Compound  Symmetry  Theory  B0 [GPa]
Co2Ir2Ru  No. 166  PBEsol  301
C2Ge5Si7  No. 5  MACE-MPA-0+D3(BJ) (machine-learned potential)  97
Cd2Pb4Sn6Te10SeS  P1  PET-MAD-S 1.6 (machine-learned potential)  28
AuCuInY  No. 216  PET-MAD-S 1.6 (machine-learned potential)  80
Ca2PbBr6  C2/m  rVV10  18
Au4GaSc2Zn  No. 166  PET-OMat-S (machine-learned potential)  106
As4CdGa2Si  No. 121  PBEsol  68
Bi2PdY  No. 129  PET-OMAD-S (machine-learned potential)  70
AsCoSc2  No. 38  PBEsol  112
Cd5Mg2S5Se2  No. 8  MACE-MPA-0 (machine-learned potential)  48
Al2O5Sr2  No. 46  rigid-ion Morse (force field)  133
Co2Mg3Y2  No. 65  PET-OMat-S (machine-learned potential)  48
Ca3Ag2Zn  Cmmm  PET-OMat-S (machine-learned potential)  34
NiAs-type nickel polonide  -  PBEsol  105
Al6AuLa  No. 123  PET-OMAD-S (machine-learned potential)  77
CaIn2Bi2  P63/mmc  PET-OMAD-S (machine-learned potential)  35
Ag7CuAu  Cm  EAM (force field)  111
HfTi2Al4  I4/mmm  PBEsol  119
CdMg2N2  No. 139  PET-OMAD-S (machine-learned potential)  111
Cd2TaNbO7  Cm  SevenNet-0 (machine-learned potential)  87
Co4NiPd2  No. 160  MACE-MPA-0 (machine-learned potential)  187
MnAuZn6  P4/mmm  HSE06  86
strontium metatantalate  No. 12  r²SCAN  102
Al2SSi  No. 122  PBEsol  69